GaRhLi₂ (F-43m), same cell size and shape as Li₂AuGa | MACE-MPA-0 (machine-learned potential) (remark: without LO-TO splitting) | maximum zone-center phonon frequency (no LO-TO splitting): 369 1/cm
Ga₃In₃As₅Sb (Cm) | GFN1-xTB (tight binding) | V/N: 26 A^3/atom
InSc₂N₃ (Immm) | PET-OMat-S (machine-learned potential) (remark: without LO-TO splitting) | maximum zone-center phonon frequency (no LO-TO splitting): 533 1/cm
ordered Mg₀.₅Cd₀.₅Te (P3m1) | PBE (remark: without LO-TO splitting) | maximum zone-center phonon frequency (no LO-TO splitting): 236 1/cm